Computed values

The reaction O-SiH3* + MeNH2 → O-SiH2(NHMe)* + H2 (co-reactant's ligand exchange; following O-H* + SiH3(NiPr2) → O-SiH3* + HNiPr2; the grafted Si is bonded to one O of the surface) on α-cristobalite SiO2(101) with a single-silanol density of 4.9 nm⁻² (simulation box cross-sectional area: 1.63 nm2) was studied in HSE06-D3(BJ)//r2SCAN+rVV10 with a CCSD(T) cluster correction (remark: r2SCAN+rVV10 missed its lab check on barriers; a higher saddle may lie on the way), where its activation barrier (from the adsorbed state) equals 1.55 eV, its transition-state energy (relative to the separated reactants) equals 0.67 eV and its reverse barrier (from the adsorbed products) equals 1.54 eV. An O atom (bonded to 1 In, 1 Ga and 1 Zn; to 2 In, 1 Ga and 1 Zn without the defect; 2.43 Å from the defect) at an O vacancy with one H 3.1 Å away (charge -1; as H on metal; the missing O was bonded to 1 In, 1 Ga and 2 Zn; the metals nearest to the vacant site are In at 1.7 Å, In at 2.1 Å, Zn at 2.2 Å, Ga at 2.7 Å and Zn at 3.2 Å) in amorphous In-Ga-Zn oxide (In:Ga:Zn = 1:1:2) was studied in LAK on r2SCAN geometries (remark: such values missed their lab check; a learned potential made the glass; metals trap two of the electrons, and in HSE06 such forms are almost never as stable as charge +1; includes a lasting rearrangement of the glass), where its quadrupole coupling C_Q of ¹⁷O equals 4.30 MHz. the homogeneous gas reaction in which TaHBr4 and AlH3 swap ligands to yield TaH2Br3 and AlH2Br was studied in ωB97X-D3(BJ), where its Ta-H distance (new bond in the first product) equals 1.74 Å, its Ta-H Mayer bond order (new bond in the first product) equals 0.97, its Hirshfeld charge on the Ta in the first product equals 0.48 e, its Al-Br distance (new bond in the second product) equals 2.25 Å, its Al-Br Mayer bond order (new bond in the second product) equals 1.18 and its Hirshfeld charge on the Al in the second product equals 0.49 e. surface dissociation of adsorbed H2 to 2 adsorbed H atoms on the aluminum-terminated (100) facet of NiAl was studied in harmonic transition-state theory on r2SCAN+rVV10//rev-vdW-DF2 (remark: the same calculation in rev-vdW-DF2 missed its lab check on barriers), where its log10 of the forward rate constant in s⁻¹ (200 °C) equals 8.0, its log10 of the forward rate constant in s⁻¹ (300 °C) equals 8.3, its log10 of the forward rate constant in s⁻¹ (400 °C) equals 8.5, its log10 of the backward rate constant in s⁻¹ (300 °C, per site at unit coverages) equals 1.6 and its log10 of the reaction probability per collision from the gas (300 °C) equals -3.0. Within rev-vdW-DF2, O diffusion from a deeper to a shallower site at Co/Si-terminated CoSi(100) (most weakly bound atom of a 5.1 atoms/nm² O adlayer (4 per cell), the rest remaining adsorbed, from its most stable site at a depth of 2.15–4.3 Å to its most stable subsurface site within 2.15 Å of the surface) (remark: not checked against measurements; magnetic, but relaxed without spin; not the effective barrier, as the route passes a lower minimum that would trap the atom) is found to have an energy of the saddle point relative to the starting site (without zero-point energy) of 0.91 eV. An F atom (bonded to Hf of the surface) of reacted XeF2 (split into Xe (with no bond to the surface) and 2 × F (on Hf)) on amorphous HfO2 with 6.7 F per nm² (coverage 0.84 per nm²) was studied in HSE06 ΔSCF on r2SCAN+rVV10 geometries (remark: its lab check passed, but had no case like this; one small patch, and a learned potential made the glass; the surface is metastable, as it has a lower form; other products may be lower), where its core-level F 1s binding energy (from the vacuum level of the adsorbate-free surface, calibrated to one measured line) equals 689.23 eV. Within DFT (PBEsol), the band of the symmetric Si-C stretch of CH3 bonded to Ru and Si (one mode per cell) at the reacting site after the step SiHMe3 → SiMe3* + H* on uncovered (0001) face of ruthenium (computational cell 1.0 nm² in area) (remark: the product may have lower forms) is found to have a mean length of the stretching bonds of 1.930 Å. Within LAK on r2SCAN geometries, GaP:Be (F-43m, N_Be = 3.9×10²⁰ cm⁻³, 1.56% of Ga sites) (periodically doped with neutral impurities, r2SCAN cell parameters from before doping, excluding SOC) (remark: not checked against measurements) is found to have a shift of the valence band edge on doping (aligned at the host's cores) of 0.037 eV, a spectral weight kept by the valence band edge of 99 %, a share of the valence band edge on Be of 0.4 %, a shift of the conduction band edge on doping (aligned at the host's cores) of 0.030 eV, a spectral weight kept by the conduction band edge of 99 % and a share of the conduction band edge on Be of 0.2 %. An In atom (neighbours O at 2.07, 2.07, 2.13, 2.17 and 2.18 Å; nearest metal Ga at 3.14 Å; 2.66 Å from the defect) at interstitial H (charge +1; as a hydroxyl; nearest metals In at 2.7 Å, In at 2.7 Å, In at 2.8 Å, Ga at 3.0 Å and Ga at 3.4 Å) in In-Ga-O in the amorphous phase (In:Ga at. ratio 1:1) was studied in r2SCAN meta-GGA (remark: such values missed their lab check, which had only other elements; a learned potential made the glass; the sign means little, as η is near 1), where its quadrupole coupling C_Q of ¹¹⁵In equals 68 MHz and its field-gradient asymmetry η equals 0.87. A surface Zn atom (bonded to 3 O, and to S of the adsorbate; 1.2 Å below the adsorbate-free surface's top heavy atom) beside the adsorbed product of the step OH* + H2S → SH* + H2O on hydroxyl-covered wurtzite-type ZnO(0001) bearing 5.6 bridge-bonded OH groups per square nanometer (adsorbed at an areal density of 0.92/nm²) was studied in PBEsol ΔSCF on r2SCAN+rVV10 geometries (remark: its lab check passed, but had no case like this; the slab has an unscreened polarization field; the slab's own field lowers the top's lines by roughly 0.2 eV against the substrate's; the product may have lower forms), where its core-level Zn 2p3/2 binding-energy shift (relative to the substrate's own line) equals -0.14 eV. a Si dangling bond (backed by two Si and one Ge) near the interface of SiO2 on Si0.5Ge0.5(001) strained to Si (0.8 Å into the Si0.5Ge0.5 from interface 2, total charge 0, reaction: Si• + HCl → Si-Cl + H) was studied in HISS (remark: one path at one site in one model; a route with other bond changes is lower; the released atom ends up bonded, not free; not checked against measurements), where its energy of the transition state relative to the neutral dangling bond alone and HCl in the gas equals 1.98 eV. Within RPBE ΔSCF on r2SCAN+rVV10 geometries, a C atom (in C2H5Ga; bonded to 3 H and C) of reacted GaEt3 (split into C2H5Ga (on Pt) and 2 × C2H5 (on Pt)) on uncovered (111) face of platinum (adsorbed at an areal density of 0.94/nm²) (remark: not checked against measurements; other products may be lower; a charge-transfer final state, so the main line may lie higher) is found to have a core-level C 1s binding-energy shift (relative to C bonded to 3 H and C in gaseous GaEt3, after adding the adsorbate-free surface's work function) of -0.17 eV.